Simulation summary

With PBEsol, we obtain for the band of the C-H stretch of CH bonded to two C and Hf (8 modes per cell) at the reacting site after the step O-H* + Hf(MeCp)2Me(OMe) → O-Hf(MeCp)2Me* + MeOH on α-cristobalite SiO2(101) with 4.9 single silanols per nm² (1.6 nm² cell) (remark: not checked against measurements; the product may have lower forms; rough, from few k-points) an IR intensity per cell summed over both in-plane directions of 39 km/mol.
With PBEsol, we obtain for the band of the C-C stretch of CH3 bonded to C (2 modes per cell) at the reacting site after the step ZnEt* → Zn* + Et* (earlier: ZnEt2 dissociates at its bond to Et) on bare Ru(0001) (1.0 nm² cell) (remark: not checked against measurements; the product may have lower forms) an IR intensity per cell with the field normal to the surface of 0.3 km/mol.
Calculations on the band of the wag of NH2 bonded to two Rh (2 modes per cell) at the reacting site after the step N2H4 → NH2* + NH2* (N2H4 dissociates at its N-N bond) on clean Rh(111) (cell area 1.0 nm²) with rev-vdW-DF2 (remark: not checked against measurements; the product may have lower forms) yield an IR intensity per cell with the field normal to the surface of 0.0 km/mol.
With PBEsol, we obtain for the band of the symmetric In-C stretch of CH3 bonded to In (one mode per cell) at the reacting site after the step O-H* + InMe3 → O-InMe2* + CH4 on hydroxylated m-HfO<sub>2</sub>(-111) with 2.3 terminal and 2.3 bridging OH groups per nm² (cell area 1.3 nm²) (remark: not checked against measurements; another conformer than in r2SCAN+rVV10; noisy force constants; the product may have lower forms; rough, from few k-points) an IR intensity per cell summed over both in-plane directions of 66 km/mol.
With rev-vdW-DF2, we obtain for the band of the Ge-Si stretch of SiH3 bonded to Ge (one mode per cell) at the reacting site after the step SiH4(g) → SiH3* + H* (at neighbouring atoms of two dimers in one row (bare Ge and bare Ge)) on clean 2×1-reconstructed Si(001) surface (cell area 2.4 nm²) (remark: not checked against measurements; the product may have lower forms) an IR intensity per cell with the field normal to the surface of 0.0 km/mol.
Calculations on the band of the bend of OH bonded to Ga and In (one mode per cell) at the reacting site before the step O-H* + O-Si(SiCl3)Cl2* → (O)2Si(SiCl3)Cl* + HCl (earlier: Si2Cl6 binds at O-H and loses Cl as HCl; SiCl3 = trichlorosilyl) on amorphous InGaZnO4 with 6.9 OH per nm² (1.2 nm² cell) with PBEsol (remark: not checked against measurements; one small patch, and a learned potential made the glass) yield an IR intensity per cell with the field normal to the surface of 0.3 km/mol.
Calculations on the band of the Mo-S stretch of S bonded to Ge and Mo (one mode per cell) at the reacting site after the step S-H* + MoO2Cl2 → S-MoO2Cl* + HCl on Ge(100)-(2×1) surface made up of H–Ge–Ge–SH dimers with all SH groups on one side of the row (cell area 1.3 nm²) with rev-vdW-DF2 (remark: not checked against measurements; the product may have lower forms) yield an IR intensity per cell with the field normal to the surface of 0.2 km/mol.
With rev-vdW-DF2, we obtain for the band of the scissor of CH2 bonded to C and three Mo (one mode per cell) at the reacting site after the step ZnEt2 → ZnEt* + Et* on clean Mo(110) (cell area 1.1 nm²) (remark: not checked against measurements; the product may have lower forms) an IR intensity per cell with the field normal to the surface of 0.9 km/mol.
With PBEsol, we obtain for the band of the rock of NH2 bonded to Si (mixed with the motion of the slab's own bonds; 7 modes per cell) at the reacting site before the step N-H* + MoCl5 → N-MoCl4* + HCl on β-Si<sub>3</sub>N<sub>4</sub>(0001) with 6.0 NH<sub>2</sub>/nm² and 6.0 NH/nm² (cell area 1.5 nm²) (remark: not checked against measurements; rough, from few k-points) an IR intensity per cell summed over both in-plane directions of 980 km/mol.
Calculations on the band of the bend of CH bonded to two C and Ir (mixed with the C-C stretch of CH bonded to two C and Ir; bend of CH bonded to two C and Pt; the 4th highest in wavenumber of 6 such; one mode per cell) at the reacting site after the step Pt(MeCp)Me3 → Pt(MeCp)Me2* + Me* on bare Ir(111) (1.0 nm² cell) with PBEsol (remark: not checked against measurements; other bonds also changed, which the equation doesn't show; the product may have lower forms) yield an IR intensity per cell with the field normal to the surface of 0.1 km/mol.
With r2SCAN+rVV10, we obtain for the band of the antisymmetric C-H stretch of CH2 bonded to C and S (mixed with the antisymmetric C-H stretch of CH3 bonded to C; one mode per cell) at the reacting site after the step EtSH → SEt* + H* (EtSH dissociates at a bond to H) on bare Co(0001) (0.8 nm² cell) (remark: not checked against measurements; the product may have lower forms) an IR intensity per cell with the field normal to the surface of 0.3 km/mol.
With r2SCAN+rVV10, we obtain for the band of the antisymmetric C-H stretch of CH3 bonded to C (the lower in wavenumber of 2 such; 2 modes per cell) at the reacting site after the step Ru(dmbd)(CO)3 → Ru(dmbd)(CO)2* + CO* (dmbd = 2,3-dimethylbutadiene) on bare W(110) (1.1 nm² cell) (remark: not checked against measurements; the product may have lower forms) an IR intensity per cell with the field normal to the surface of 9.7 km/mol.
Calculations on the band of the bend of OH bonded to two Zr (the highest in wavenumber of 4 such; one mode per cell) at the reacting site after the step O-H* + HfCl4 → O-HfCl3* + HCl on hydroxylated (001) face of monoclinic-phase ZrO<sub>2</sub> with bridge-bonded OH at an areal density of 7.5 nm⁻² (cell area 1.1 nm²) with PBEsol (remark: not checked against measurements; the product may have lower forms) yield an IR intensity per cell with the field normal to the surface of 0.2 km/mol.
With PBEsol, we obtain for the band of the wag of SH2 bonded to Zn (the lower in wavenumber of 2 such; one mode per cell) at the reacting site before the step S-H* + MoO2Cl2 → S-MoO2Cl* + HCl on H<sub>2</sub>S-covered zinc-blende ZnS(110) (one molecule per topmost Zn, degree of dissociation into SH and H equal to 1/3) (cell area 1.2 nm²) (remark: not checked against measurements) an IR intensity per cell with the field normal to the surface of 2.4 km/mol.
With rev-vdW-DF2, we obtain for the band of the Al-O stretch of OH bonded to two Al (one mode per cell) at the reacting site after the step O-HfCl3* + H2O → O-HfCl2(OH)* + HCl (earlier: HfCl4 binds at O-H and loses Cl as HCl) on hydroxylated α-Al2O3(0001), with 15.3 bridging OH per nm² (1.4 nm² cell) (remark: not checked against measurements; the product may have lower forms; less sure, as it couples to atoms that were held) an IR intensity per cell with the field normal to the surface of 3.9 km/mol.